{"formula": "methylated amorphous SiO2 (a model of SiOCH), with 2.8 Si-CH3 and 1.4 OH per nm², carrying the product of O-H* + RuCpEt(CO)2 → O-RuEt(CO)2* + CpH", "case": "reaction RuEt(CO)2* + H2 → RuH(CO)2* + C2H6, 1.45 nm² supercell", "xc": "ωB97M-V//r2SCAN+rVV10", "remark": "not checked against measurements; one patch of a glass that a learned potential made; the adsorbed molecule has a nearly broken bond; the slab may have a lower form", "activation barrier (from the adsorbed state) [eV]": 0.11}
{"formula": "otherwise H-saturated Si(001)(2×1) containing SB steps without rebonding", "case": "reaction GeH4(g) → GeH3* + H* (dissociative adsorption) at two neighbouring atoms of a step's edge (bare Si and bare Si), 4.73 nm² surface cell", "xc": "HSE06-D3(BJ)//r2SCAN+rVV10", "remark": "r2SCAN+rVV10 missed its lab check on barriers; a spin crossing wasn't calculated", "activation barrier (from the adsorbed state) [eV]": 0.12, "transition-state energy (relative to the separated reactants) [eV]": -0.22, "reverse barrier [eV]": 2.37, "overall barrier (largest rise from any state to a later one) [eV]": 0.12}
{"formula": "H/Si(001)-(2×1)", "case": "reaction PH3(g) + H* → PH2* + H2(g) (exchange with a surface group; the two bonds swap partners) at a surface Ge atom next to Si, 2.36 nm² surface cell", "xc": "ωB97M-V//r2SCAN+rVV10", "remark": "not checked against measurements", "activation barrier (from the adsorbed state) [eV]": 2.61, "transition-state energy (relative to the separated reactants) [eV]": 2.33, "reverse barrier (from the adsorbed products) [eV]": 2.61, "overall barrier (largest rise from any state to a later one, desorption included) [eV]": 2.61}